{"formula": "SrBi2O6", "sg": "P-31m", "xc": "HSE", "computed smallest direct gap [eV]": 3.055}
{"formula": "Ti2SiGeO8", "sg": "I-4m2", "case": "on the lattice of Hf2SiGeO8", "xc": "HSE", "remark": "without LO-TO splitting", "highest zone-center phonon frequency [cm⁻¹]": 895}
{"formula": "Ba4AgAu3As2P2", "sg": "Imm2", "xc": "PET-OMat-S (machine-learned potential)", "shear modulus (Hill average) [GPa]": 29.01, "Young's modulus (Hill average) [GPa]": 73.79, "highest zone-centre vibration of the computed cell [cm⁻¹]": 235.6, "energy of mixing from Ba2Ag2AsP and Ba2Au2AsP in the P-6m2 structure [meV/atom]": 0.043, "Poisson's ratio (Hill average)": 0.272, "longitudinal speed of sound in a polycrystal [km/s]": 3.548}
{"formula": "Ca2NBr", "sg": "R-3m", "xc": "PET-OMAD-S (machine-learned potential)", "volume [Å³ per atom]": 20}
{"formula": "MgLuNO", "sg": "Pmma", "xc": "MACE-MPA-0 (machine-learned potential)", "volume [Å³ per atom]": 14}
{"formula": "Ca2Y2AgAuSe2Te4", "sg": "Amm2", "case": "on the lattice of Sr2Y2AgAuSe2Te4", "xc": "DD-r²SCANH+SOC", "computed smallest direct gap [eV]": 1.701}
{"formula": "PbSnSeS", "sg": "Pmm2", "case": "+3% biaxial strain in the (100) plane, other dimensions held", "xc": "HSE", "computed smallest direct gap [eV]": 0.275}
{"formula": "NaCl-type CdS", "xc": "PBEsol on HSE06 bands + spin-orbit coupling", "remark": "doubtful", "hole mobility at 300 K (mean over directions) [cm²/(V s)]": 26.21, "hole mobility at 300 K (along the stress) [cm²/(V s)]": 26.21, "hole mobility at 300 K (across the stress, on average) [cm²/(V s)]": 26.21, "measured": "CdS (wurtzite, P63mc): hole mobility 50 cm²/(V s) (300 K)"}
{"formula": "BaCaBiTaO6", "sg": "R3", "xc": "r²SCAN", "remark": "without LO-TO splitting", "highest zone-center phonon frequency [cm⁻¹]": 765}
{"formula": "Cd2Hg3STe4", "sg": "Cm", "xc": "r²SCAN", "formation energy [eV per atom]": -0.3}
{"formula": "Ba2SrCl6", "sg": "P-62m", "xc": "r²SCAN+D3(BJ)-ATM", "computed band gap [eV]": 4.9}
{"formula": "Al3AsSb2", "sg": "I-4m2", "case": "+3% uniaxial strain along [001]", "xc": "PBEsol+D3(BJ)", "computed band gap [eV]": 0.9}
{"formula": "W2Mo2Si7Ge", "sg": "I4mm", "case": "at 1.5 GPa", "xc": "optPBE-vdW", "density of states within about 0.4 eV of the Fermi level [states/eV per atom]": 0.151}
{"formula": "Ta3Pt4", "sg": "I4/mmm", "xc": "HSE", "computed band gap [eV]": 0.0}
{"formula": "Cd3BeN2O", "sg": "P4/mmm", "case": "on the lattice of Ca3BeN2O", "xc": "SCAN", "density of states within about 0.2 eV of the Fermi level [states/eV per atom]": 0.093}
{"formula": "Ni8Sn", "sg": "I4/mmm", "case": "+1.5% biaxial strain in the (001) plane", "xc": "HSE03", "remark": "doubtful: it relaxed to a cell whose proportions differ from the given one's by over 8%", "density of states within about 0.2 eV of the Fermi level [states/eV per atom]": 0.410, "spin polarisation near the Fermi level [%]": -39.49, "largest spin moment on one atom [μB]": 0.814, "energy relative to the unstrained cell [meV/atom]": 4.648, "mean in-plane stress, positive in tension [GPa]": 3.601}